transition-state theory on optB88-vdW//r2SCAN+rVV10 predicts that the reaction O-H* + Hf(NO3)4 → O-Hf(NO3)3* + HNO3 at a full inhibitor layer of aniline (bound by aniline + OH* → C6H6N* + H2O; 4.2 per nm²) on amorphous HfO₂ with 6.7 OH per 100 Å² of surface (1.19 nm² supercell, gas pressure 10 Pa) (remark: not checked against measurements; a surface atom is drawn up, over an unknown barrier; from a constrained structure, not a true saddle; one patch of a glass that a learned potential made; the top may be a constrained point on the way into the layer; with estimated vibrations) has a log10 of the rate constant from the adsorbed state in s⁻¹ at 250 °C of -8.9.
transition-state theory on r2SCAN+rVV10 predicts that the reaction Mo(CO)6 → Mo(CO)5* + CO* at a full inhibitor layer of acetic acid (bound by AcOH → C2H3O2* + ½ H2; 5.6 per nm²), less one molecule per cell, on bare TiN(100) (1.78 nm² cell, gas at 10 Pa) (remark: not checked against measurements; a higher saddle may lie on the way; the product can fall back, so it assumes a further step that takes 1 s; with estimated vibrations) has a base-10 logarithm of the per-site net rate in s⁻¹ at 150 °C, assuming no competing reactions of -10.2, a base-10 logarithm of the per-site net rate in s⁻¹ at 250 °C, assuming no competing reactions of -11.3 and a base-10 logarithm of the per-site net rate in s⁻¹ at 350 °C, assuming no competing reactions of -12.0.
r2SCAN+rVV10 gives TiI4 adsorbed on clean Cu(111) surface (cell footprint 0.88 nm²) a nearest-neighbour distance from the molecule's Ti to surface Cu of 2.45 Å, a nearest-neighbour distance from the molecule's I to surface Cu of 2.67 Å, a maximum Ti-I bond elongation upon adsorption of 16 % and a q_Bader of the adsorbed molecule of -0.41 e.
transition-state theory on optB88-vdW//r2SCAN+rVV10 predicts that the reaction MoCl5 → MoCl5* (between the inhibitors) at a full inhibitor layer of ethanol (bound by EtOH → C2H5O* + ½ H2; 5.4 per nm²) on clean Co(0001) surface (1.47 nm² supercell, gas pressure 10 Pa) (remark: not checked against measurements; from a constrained structure, not a true saddle; its electronic state is in doubt; the adsorbed precursor is ionized, so this holds only at about one per cell; the inhibitors move aside, over an unknown barrier; the product can fall back, so it assumes a further step that takes 1 s; the top may be a constrained point on the way into the layer; with estimated vibrations) has a base-10 logarithm of the per-site net rate in s⁻¹ at 250 °C, assuming no competing reactions of -5.1, a base-10 logarithm of the per-site net rate in s⁻¹ at 400 °C, assuming no competing reactions of -5.1 and a base-10 logarithm of the per-site net rate in s⁻¹ at 550 °C, assuming no competing reactions of -6.7.
transition-state theory on rev-vdW-DF2//r2SCAN+rVV10 predicts that the reaction [C2H3O2]* + RuCpEt(CO)2 → [C2H3O2]Ru(C5H5)Et(CO)* + CO (RuCpEt(CO)2 = dicarbonyl(cyclopentadienyl)(ethyl)ruthenium) at a full inhibitor layer of acetic acid (bound by AcOH + OH* → C2H3O2* + H2O; 3.4 per nm²) on amorphous SiO₂ with 4.1 OH per 100 Å² of surface (1.45 nm² supercell, gas pressure 10 Pa) (remark: not checked against measurements; an unconfirmed saddle; one patch of a glass that a learned potential made; the slab has a lower form; with estimated vibrations) has a log10 of the rate constant from the adsorbed state in s⁻¹ at 250 °C of -10.3.
transition-state theory on optB88-vdW//r2SCAN+rVV10 predicts that the reaction [C4H9S]* + InMe3 → Me* + [C4H9S]InMe2* (InMe3 = trimethylindium) at a full inhibitor layer of butanethiol (bound by BuSH → C4H9S* + ½ H2; 5.9 per nm²), less one molecule per cell, on clean Mo(110) surface (1.54 nm² supercell, gas pressure 10 Pa) (remark: not checked against measurements; from a constrained structure, not a true saddle; the top may be a constrained point on the way into the layer; with estimated vibrations) has a log10 of the rate constant from the adsorbed state in s⁻¹ at 250 °C of 3.9.
rev-vdW-DF2//r2SCAN+rVV10 gives the reaction MoCl5 → MoCl4* + Cl* at a full inhibitor layer of phenylphosphonic acid (bound by PhPO3H2 → PC6H6O3* + ½ H2; 2.0 per nm²) on clean W(110) surface (cell footprint 1.48 nm²) (remark: not checked against measurements) a final-state energy with products adsorbed, relative to reactants at infinite separation of -1.79 eV.
transition-state theory on rev-vdW-DF2//r2SCAN+rVV10 predicts that the reaction Si-H* + RuCp2 → Si-Ru(C5H5)* + CpH (with further changes of bonds; RuCp2 = bis(cyclopentadienyl)ruthenium) on dimerized Si(100)-(2×1) slab bearing one OH per dimer along one side of the row and one H per dimer along the other (1.18 nm² supercell, gas pressure 10 Pa) (remark: this method missed its lab check on sticking probabilities) has a log10 of the rate constant from the adsorbed state in s⁻¹ at 250 °C of -8.0.
transition-state theory on r2SCAN+rVV10 predicts that the reaction Rh(acac)3 → Rh(acac)2* + acac* (Rh(acac)3 = tris(acetylacetonato)rhodium) at a full inhibitor layer of aniline (bound by aniline → C6H6N* + ½ H2; 1.9 per nm²) on bare Ru(0001) (1.57 nm² cell, gas at 10 Pa) (remark: not checked against measurements; with estimated vibrations) has a log10(A / s⁻¹) for the reaction from the adsorbed state at 250 °C of 9.1 and a log10 of the rate constant from the adsorbed state in s⁻¹ at 250 °C of -9.9.
transition-state theory on HSE06-D3(BJ)//r2SCAN+rVV10 predicts that MoF6 adsorbed on 4H-SiC(0001):H (one Si–H bond per topmost Si) (0.98 nm² supercell, gas pressure 10 Pa) (remark: not checked against measurements; an electron probably moves on adsorption; on the hexagonally stacked one of this polytype's two terraces) has a log10 of the equilibrium site occupancy (fraction of sites) by the intact molecule at 250 °C, neglecting reactions of -9.0.
transition-state theory on HSE06-D3(BJ)//r2SCAN+rVV10 predicts that the reaction O-H* + MoO2(acac)2 → O-MoO2(acac)* + Hacac (MoO2(acac)2 = bis(acetylacetonato)dioxomolybdenum) at a full inhibitor layer of bis(dimethylamino)dimethylsilane (bound by SiMe2(NMe2)2 + H* → SiC4H12N* + C2H7N; 1.8 per nm²), less one molecule per cell, on amorphous Al2O3 with 7.2 OH per nm² (1.11 nm² cell, gas at 10 Pa) (remark: not checked against measurements; one patch of a glass that a learned potential made; the slab has a lower form; with estimated vibrations) has an E_A (Arrhenius) for volatile product desorption at 250 °C of 0.62 eV and a log10 k_des (k_des in s⁻¹) for the gaseous product at 250 °C of 12.0.
r2SCAN+rVV10 gives a full inhibitor layer of (dimethylamino)trimethylsilane (bound by SiMe3(NMe2) → SiC5H14N* + ½ H2) on clean Rh(111) surface (in-plane cell area 0.99 nm², areal density of 2.0 molecules/nm²) (remark: this method missed its lab check on layers' densities and losses) a layer-averaged reaction energy per molecule of -0.87 eV.
transition-state theory on HSE06-D3(BJ)//r2SCAN+rVV10 predicts that HfCl4 adsorbed on a full inhibitor layer of 3-hexyne (bound by hexyne + H* → C6H11*; 2.7 per nm²) on amorphous WO₃ with an OH density of 4.1 nm⁻², as a model of native W oxide (cell footprint 1.46 nm²) (remark: not checked against measurements; one patch of a glass that a learned potential made; with estimated vibrations) has an activation energy for molecular desorption from the Arrhenius equation at 250 °C of 0.58 eV, a log10 of the rate constant for non-dissociative desorption in s⁻¹ at 150 °C of 10.9 and a log10 of the rate constant for non-dissociative desorption in s⁻¹ at 250 °C of 12.3.
transition-state theory on optB88-vdW//r2SCAN+rVV10 (no better than guessing on published processes) gives the initial uptake of tetrakis(ethylmethylamido)hafnium with no inhibitor on bare Cu(111) versus α-cristobalite SiO2(101) with 4.9 single silanols per nm² (precursor pressure of 10 Pa) (remark: r2SCAN+rVV10 missed its lab check on sticking probabilities; first steps on ideal surfaces, not a film's selectivity; this approach missed its lab check on selectivity; uptake on Cu(111) may be too high; uptake on hydroxylated cristobalite may be too high) a common logarithm of the uptake-rate ratio Cu(111)/hydroxylated cristobalite at 150 °C of 0.0, a common logarithm of the uptake-rate ratio Cu(111)/hydroxylated cristobalite at 250 °C of 0.0 and a common logarithm of the uptake-rate ratio Cu(111)/hydroxylated cristobalite at 350 °C of -0.3.
transition-state theory on optB88-vdW//r2SCAN+rVV10 gives tetrakis(dimethylamido)hafnium adsorbed on a full inhibitor layer of (dimethylamino)trimethylsilane (bound by SiMe3(NMe2) + H* → SiC3H9* + C2H7N; 3.3 per nm²), less one molecule per cell, on Si₀.₅Ge₀.₅(100) with Si-OH and Ge-H on every dimer, zigzagging between the two sides of the row (1.22 nm² supercell, gas pressure 10 Pa) (remark: not checked against measurements; one random arrangement of the alloy; with estimated vibrations) a log10 of the equilibrium site occupancy (fraction of sites) by the intact molecule at 250 °C, neglecting reactions of -5.9.
transition-state theory on optB88-vdW//r2SCAN+rVV10 predicts that H2 adsorbed on β-Si3N4(0001) with 6.0 OH and 6.0 NH per nm², carrying the product of O-H* + Ru(dmpd)2 → O-Ru(dmpd)* + Hdmpd (1.50 nm² cell, gas at 10 Pa) (remark: not checked against measurements; the precursor's own reaction is doubtful; the slab has a lower form) has a log10 of the equilibrium site occupancy (fraction of sites) by the intact molecule at 250 °C, neglecting reactions of -9.7.